First-principles data

1. OH-terminated amorphous HfO2 (6.7 OH nm⁻²), reaction toluidine → toluidine* (which only swaps a proton with the surface; toluidine = p-toluidine), in-plane cell area 1.19 nm², pressure of the gas 10 Pa: transition-state theory on ωB97M-V//r²SCAN+rVV10 (remark: r2SCAN+rVV10 missed its lab check on sticking probabilities; one patch of a glass that a learned potential made; the step only swaps a proton, and leaves the molecule whole) Arrhenius activation energy of the reaction from the adsorbed state (250 °C) 1.23 eV, log10 of the rate constant of the reaction from the adsorbed state in s⁻¹ (250 °C) 1.3, log10 of the forward rate per site in s⁻¹, ignoring the reverse reaction (250 °C) 1.1
2. bare TiSi2 (C54) (001), reaction Hf(NMe2)4 → C8H23HfN4* + H* (by C-H scission; Hf(NMe2)4 = tetrakis(dimethylamido)hafnium) at a full inhibitor layer of 3-hexyne (bound by hexyne → C6H9* + H*; 2.6 per nm²), in-plane cell area 1.57 nm², pressure of the gas 10 Pa: transition-state theory on r²SCAN+rVV10 (remark: not checked against measurements; the slab has a lower form; with estimated vibrations) Arrhenius activation energy of the reaction from the adsorbed state (250 °C) 1.73 eV, log10 of the prefactor of the reaction from the adsorbed state in s⁻¹ (250 °C) 8.1, log10 of the rate constant of the reaction from the adsorbed state in s⁻¹ (250 °C) -8.6, log10 of the reaction probability per collision (250 °C) -22.2
3. a-Si3N4 with an areal density of 4.3 per nm² for NH2 and 4.3 per nm² for NH, reaction N-H* + HfCp2Me2 → N-Hf(C5H5)2Me* + CH4 (HfCp2Me2 = bis(cyclopentadienyl)dimethylhafnium) at a full inhibitor layer of acetylacetone (enol) (bound by Hacac + NH2* → C5H7O2* + NH3; 3.4 per nm²), less one molecule per cell,, in-plane cell area 1.16 nm², pressure of the gas 10 Pa: transition-state theory on optB88-vdW//r²SCAN+rVV10 (remark: not checked against measurements; its edge-sharing tetrahedra may be unusually reactive; one patch of a glass that a learned potential made; the slab has a lower form; with estimated vibrations) Arrhenius activation energy of the reaction from the adsorbed state (250 °C) 2.70 eV, log10 of the rate constant of the reaction from the adsorbed state in s⁻¹ (250 °C) -15.1, log10 of the reverse rate constant in s⁻¹ (250 °C) -2.7, log10 of the reaction probability per collision (250 °C) -24.0
4. dehydrated a-SiO2 (1.4 free OH nm⁻², strained and exposed Si), reaction O-H* + GeCl4 → O-GeCl3* + HCl, in-plane cell area 1.45 nm², pressure of the gas 10 Pa: transition-state theory on optB88-vdW//r²SCAN+rVV10 (remark: r2SCAN+rVV10 missed its lab check on sticking probabilities; one patch of a glass that a learned potential made; the slab has a lower form) Arrhenius activation energy of the reaction from the adsorbed state (250 °C) 1.04 eV, log10 of the rate constant of the reaction from the adsorbed state in s⁻¹ (250 °C) 1.5, log10 of the reverse rate constant in s⁻¹ (250 °C) 2.8, log10 of the reaction probability per collision (250 °C) -8.4
5. silicon (100) surface, 2×1 dimer reconstruction, with one hydrogen atom on each dimer atom, reaction Si-H* + MoO2Cl2 → Si-Cl* + MoHO2Cl at a full inhibitor layer of butylphosphonic acid (bound by BuPO3H2 + H* → PC4H10O3* + H2; 5.1 per nm²), less one molecule per cell,, in-plane cell area 1.18 nm², pressure of the gas 10 Pa: transition-state theory on optB88-vdW//r²SCAN+rVV10 (remark: not checked against measurements; from a constrained structure, not a true saddle; with estimated vibrations) Arrhenius activation energy of the reaction from the adsorbed state (400 °C) 1.65 eV, log10 of the rate constant of the reaction from the adsorbed state in s⁻¹ (400 °C) 0.9, log10 of the reverse rate constant in s⁻¹ (400 °C) 4.7, log10 of the reaction probability per collision (400 °C) -10.0
6. bare Co(0001) slab, reaction MoCl5 → MoCl5* (between the inhibitors) at a full inhibitor layer of acetylacetone (enol) (bound by Hacac → C5H7O2* + ½ H2; 2.7 per nm²), in-plane cell area 1.47 nm², pressure of the gas 10 Pa: transition-state theory on optB88-vdW//r²SCAN+rVV10 (remark: not checked against measurements; each molecule is taken to wait as the bound ion; from a constrained structure, not a true saddle; the adsorbed precursor is ionized, so this holds only at about one per cell; the inhibitors move aside, over an unknown barrier; the top may be a constrained point on the way into the layer; with estimated vibrations) Arrhenius activation energy of the reaction from the adsorbed state (400 °C) 2.13 eV, log10 of the rate constant of the reaction from the adsorbed state in s⁻¹ (400 °C) -3.4, log10 of the forward rate per site in s⁻¹, ignoring the reverse reaction (400 °C) -4.6
7. clean (100)-oriented TiN surface, reaction RuCp2 → C10H9Ru* + H* (by C-H scission, with the H going to the surface's N; RuCp2 = bis(cyclopentadienyl)ruthenium) at a full inhibitor layer of ethanol (bound by EtOH → C2H5O* + ½ H2; 6.7 per nm²), less one molecule per cell,, in-plane cell area 1.78 nm², pressure of the gas 10 Pa: transition-state theory on rev-vdW-DF2//r²SCAN+rVV10 (remark: not checked against measurements; a lower path may exist; its electronic state is in doubt; with estimated vibrations) Arrhenius activation energy of the reaction from the adsorbed state (250 °C) 2.38 eV, log10 of the rate constant of the reaction from the adsorbed state in s⁻¹ (250 °C) -10.2, log10 of the forward rate per site in s⁻¹, ignoring the reverse reaction (250 °C) -17.5
8. AlN(0001) with 75% of the surface Al atoms bearing NH2 and 25% bearing NH3, reaction N-H* + Hf(OiPr)4 → N-Hf(OiPr)3* + iPrOH (Hf(OiPr)4 = tetraisopropoxohafnium), in-plane cell area 1.00 nm², pressure of the gas 10 Pa: transition-state theory on rev-vdW-DF2//r²SCAN+rVV10 (remark: this method missed its lab check on sticking probabilities; a lower path may exist; crowded by its periodic images; the polar slab has an unscreened field) Arrhenius activation energy of the reaction from the adsorbed state (250 °C) 0.96 eV, log10 of the rate constant of the reaction from the adsorbed state in s⁻¹ (250 °C) 2.0, log10 of the reverse rate constant in s⁻¹ (250 °C) 0.8, log10 of the reaction probability per collision (250 °C) -8.8
9. Cl/Si0.5Ge0.5(100)-(2×1) (two Cl per dimer, one on each atom), reaction Cl* + SiHCl3 → H* + SiCl4, in-plane cell area 1.22 nm², pressure of the gas 10 Pa: transition-state theory on optB88-vdW//r²SCAN+rVV10 (remark: r2SCAN+rVV10 missed its lab check on sticking probabilities; one random arrangement of the alloy) Arrhenius activation energy of the reaction from the adsorbed state (250 °C) 1.63 eV, log10 of the rate constant of the reaction from the adsorbed state in s⁻¹ (250 °C) -4.1, log10 of the reverse rate constant in s⁻¹ (250 °C) -5.5, log10 of the reaction probability per collision (250 °C) -17.6
10. a-Al2O3 with chemisorbed Mo(NMe2)3 (OH: 7.2 nm⁻², bound through O, formed from Mo(NMe2)4 + O-H* with HNMe2 released), reaction Mo(NMe2)3* + H2 → MoH(NMe2)2* + HNMe2, in-plane cell area 1.11 nm², pressure of the gas 10 Pa: transition-state theory on optB88-vdW//r²SCAN+rVV10 (remark: not checked against measurements; a spin crossing wasn't calculated; a structure isn't fully relaxed; its electronic state is in doubt; one patch of a glass that a learned potential made; the path was followed in a higher electronic state; the precursor's own reaction is doubtful; the slab has a lower form) Arrhenius activation energy of the reaction from the adsorbed state (250 °C) 0.58 eV, log10 of the rate constant of the reaction from the adsorbed state in s⁻¹ (250 °C) 6.0
11. bare Mo(110) slab, reaction [C6H5N]H* + MoCl5 → [C6H5N]MoCl4* + HCl at a full inhibitor layer of aniline (bound by aniline → C6H6N* + ½ H2; 2.6 per nm²), in-plane cell area 1.54 nm², pressure of the gas 10 Pa: transition-state theory on r²SCAN+rVV10 (remark: not checked against measurements; each molecule is taken to wait as the bound ion; the adsorbed precursor is ionized, so this holds only at about one per cell; with estimated vibrations) Arrhenius activation energy of the reaction from the adsorbed state (400 °C) 1.76 eV, log10 of the prefactor of the reaction from the adsorbed state in s⁻¹ (400 °C) 12.0, log10 of the rate constant of the reaction from the adsorbed state in s⁻¹ (400 °C) -1.2
12. OH-terminated amorphous Ta2O5 (4.7 OH nm⁻²), reaction O-[C3H9Si]* + HfCl4 → O-HfCl3* + [C3H9Si]Cl at a full inhibitor layer of (dimethylamino)trimethylsilane (bound by SiMe3(NMe2) + H* → SiC3H9* + C2H7N; 3.9 per nm²), in-plane cell area 1.27 nm², pressure of the gas 10 Pa: transition-state theory on HSE06-D3(BJ)//r²SCAN+rVV10 (remark: not checked against measurements; a higher saddle may lie on the way; one patch of a glass that a learned potential made; the slab has a lower form; with estimated vibrations) Arrhenius activation energy of the reaction from the adsorbed state (250 °C) 2.42 eV, log10 of the rate constant of the reaction from the adsorbed state in s⁻¹ (250 °C) -11.2, log10 of the reverse rate constant in s⁻¹ (250 °C) -0.2, log10 of the reaction probability per collision (250 °C) -23.2
13. bare Ru(0001) slab, reaction [C6H17NSi2]H* + Hf(NMe2)4 → [C6H17NSi2]Hf(NMe2)3* + HNMe2 (Hf(NMe2)4 = tetrakis(dimethylamido)hafnium) at a full inhibitor layer of hexamethyldisilazane (bound by SiMe3(NHSiMe3) → Si2C6H18N* + ½ H2; 1.9 per nm²), in-plane cell area 1.57 nm², pressure of the gas 10 Pa: transition-state theory on rev-vdW-DF2//r²SCAN+rVV10 (remark: not checked against measurements; other bonds change too; with estimated vibrations) Arrhenius activation energy of the reaction from the adsorbed state (250 °C) 0.32 eV, log10 of the rate constant of the reaction from the adsorbed state in s⁻¹ (250 °C) 5.5, log10 of the reverse rate constant in s⁻¹ (250 °C) 4.9, Arrhenius activation energy of desorption of the gaseous product (250 °C) 0.74 eV, log10 of the rate constant of desorption of the gaseous product in s⁻¹ (250 °C) 11.0, log10 of the reaction probability per collision (250 °C) -9.6
14. OH-terminated amorphous TiO2 (4.1 OH nm⁻²), reaction O-H* + MoO2Cl2 → O-MoO2Cl* + HCl at a full inhibitor layer of aniline (bound by aniline + OH* → C6H6N* + H2O; 2.7 per nm²), in-plane cell area 1.46 nm², pressure of the gas 10 Pa: transition-state theory on r²SCAN+rVV10 (remark: not checked against measurements; one patch of a glass that a learned potential made; with estimated vibrations) Arrhenius activation energy of the reaction from the adsorbed state (400 °C) 0.55 eV, log10 of the prefactor of the reaction from the adsorbed state in s⁻¹ (400 °C) 13.2, log10 of the rate constant of the reaction from the adsorbed state in s⁻¹ (400 °C) 9.1, log10 of the reverse rate constant in s⁻¹ (400 °C) 12.3, Arrhenius activation energy of desorption of the gaseous product (400 °C) 0.45 eV, log10 of the prefactor of desorption of the gaseous product in s⁻¹ (400 °C) 15.0
15. bare W(110), reaction [C4H7O]* + HfI4 → I* + [C4H7O]HfI3* at a full inhibitor layer of butanal (bound by butanal → C4H7O* + ½ H2; 4.0 per nm²), 1.48 nm² cell, gas at 10 Pa: transition-state theory on rev-vdW-DF2//r²SCAN+rVV10 (remark: not checked against measurements; from a constrained structure, not a true saddle; the top may be a constrained point on the way into the layer; with estimated vibrations) Arrhenius activation energy of the reaction from the adsorbed state (250 °C) 0.46 eV, log10 of the rate constant of the reaction from the adsorbed state in s⁻¹ (250 °C) 7.7, log10 of the forward rate per site in s⁻¹, ignoring the reverse reaction (250 °C) -4.0
16. amorphous InGaZnO4 with 6.9 OH per nm², reaction O-H* + Ru(EtCp)2 → O-Ru(EtCp)* + EtCpH (Ru(EtCp)2 = bis(ethylcyclopentadienyl)ruthenium) at a full inhibitor layer of butanethiol (bound by BuSH + OH* → C4H9S* + H2O; 5.2 per nm²), less one molecule per cell,, 1.16 nm² cell, gas at 10 Pa: transition-state theory on HSE06-D3(BJ)//r²SCAN+rVV10 (remark: not checked against measurements; a higher saddle may lie on the way; a lower path may exist; a spectator ligand has slipped on or left its metal; one patch of a glass that a learned potential made; the reference layer relaxed to a lower form; the slab has a lower form; with estimated vibrations) Arrhenius activation energy of the reaction from the adsorbed state (250 °C) 4.67 eV, log10 of the rate constant of the reaction from the adsorbed state in s⁻¹ (250 °C) -32.3, log10 of the reverse rate constant in s⁻¹ (250 °C) 10.7, log10 of the reaction probability per collision (250 °C) -44.6
17. m-ZrO2(-111) hydroxylated with 4.5 bridging OH nm⁻², reaction O-H* + Zr(NMe2)4 → O-Zr(NMe2)3* + HNMe2 (Zr(NMe2)4 = tetrakis(dimethylamido)zirconium) at a full inhibitor layer of (dimethylamino)trimethylsilane (bound by SiMe3(NMe2) + H* → SiC3H9* + C2H7N; 3.0 per nm²), less one molecule per cell,, in-plane cell area 1.33 nm², pressure of the gas 10 Pa: transition-state theory on optB88-vdW//r²SCAN+rVV10 (remark: not checked against measurements; a higher saddle may lie on the way; an unconfirmed saddle; with estimated vibrations) Arrhenius activation energy of the reaction from the adsorbed state (250 °C) 0.53 eV, log10 of the rate constant of the reaction from the adsorbed state in s⁻¹ (250 °C) 7.9, log10 of the reverse rate constant in s⁻¹ (250 °C) 3.7, log10 of the reaction probability per collision (250 °C) -4.3
18. amorphous MoO3 with 4.1 OH/nm² (model of the native oxide on Mo), reaction MoOCl4 → MoOCl3* + Cl*, in-plane cell area 1.46 nm², pressure of the gas 10 Pa: transition-state theory on rev-vdW-DF2//r²SCAN+rVV10 (remark: this method missed its lab check on sticking probabilities; from a constrained structure, not a true saddle; one patch of a glass that a learned potential made; with estimated vibrations) Arrhenius activation energy of the reaction from the adsorbed state (250 °C) 0.63 eV, log10 of the rate constant of the reaction from the adsorbed state in s⁻¹ (250 °C) 6.4, log10 of the reverse rate constant in s⁻¹ (250 °C) 6.4, log10 of the forward rate per site in s⁻¹, ignoring the reverse reaction (250 °C) 0.0
19. amorphous Si2N2O with surface coverages of 1.7 nm⁻² for NH2, 3.4 nm⁻² for OH and 3.4 nm⁻² for NH, reaction O-H* + SiH3Cl → O-SiH3* + HCl, in-plane cell area 1.18 nm², pressure of the gas 10 Pa: transition-state theory on rev-vdW-DF2//r²SCAN+rVV10 (remark: this method missed its lab check on sticking probabilities; its edge-sharing tetrahedra may be unusually reactive; one patch of a glass that a learned potential made; the slab has a lower form; with estimated vibrations) Arrhenius activation energy of the reaction from the adsorbed state (250 °C) 0.64 eV, log10 of the rate constant of the reaction from the adsorbed state in s⁻¹ (250 °C) 5.6, log10 of the reverse rate constant in s⁻¹ (250 °C) 6.5, log10 of the reaction probability per collision (250 °C) -7.5
20. bare Cu(111), reaction HfCl4 → HfCl3* + Cl* at a full inhibitor layer of benzotriazole (bound by benzotriazole → C6H4N3* + ½ H2; 4.7 per nm²), less one molecule per cell,, 1.48 nm² cell, gas at 10 Pa: transition-state theory on rev-vdW-DF2//r²SCAN+rVV10 (remark: not checked against measurements; the inhibitors move aside, over an unknown barrier; with estimated vibrations) Arrhenius activation energy of the reaction from the adsorbed state (250 °C) 1.27 eV, log10 of the rate constant of the reaction from the adsorbed state in s⁻¹ (250 °C) 0.9, log10 of the reverse rate constant in s⁻¹ (250 °C) 10.6, log10 of the forward rate per site in s⁻¹, ignoring the reverse reaction (250 °C) -2.1
21. Cu2O(100) with 5.6 bridging OH per nm² (a model of copper's native oxide), carrying the product of Mo(CO)6 → Mo(CO)5* + CO, reaction Mo(CO)5* + H2 → Mo(CO)5(H2) (which leaves the surface), in-plane cell area 1.43 nm², pressure of the gas 10 Pa: transition-state theory on r²SCAN+rVV10 (remark: not checked against measurements; an upper limit) Arrhenius activation energy of the reaction from the adsorbed state (250 °C) 0.77 eV, log10 of the prefactor of the reaction from the adsorbed state in s⁻¹ (250 °C) 10.8, log10 of the rate constant of the reaction from the adsorbed state in s⁻¹ (250 °C) 3.4, log10 of the reverse rate constant in s⁻¹ (250 °C) 10.4, log10 of the reaction probability per collision (250 °C) -8.6
22. OH-covered wurtzite CoO(0001) (5.7 bridging OH/nm²) as a model for the native oxide on Co, reaction Ru(EtCp)2 → C14H17Ru* + H* (by C-H scission; Ru(EtCp)2 = bis(ethylcyclopentadienyl)ruthenium) at a full inhibitor layer of butanethiol (bound by BuSH + OH* → C4H9S* + H2O; 5.7 per nm²), less one molecule per cell,, in-plane cell area 1.40 nm², pressure of the gas 10 Pa: transition-state theory on optB88-vdW//r²SCAN+rVV10 (remark: not checked against measurements; from a constrained structure, not a true saddle; this method nearly closes the oxide's gap; with estimated vibrations) Arrhenius activation energy of the reaction from the adsorbed state (250 °C) 3.18 eV, log10 of the rate constant of the reaction from the adsorbed state in s⁻¹ (250 °C) -17.5, log10 of the reaction probability per collision (250 °C) -29.0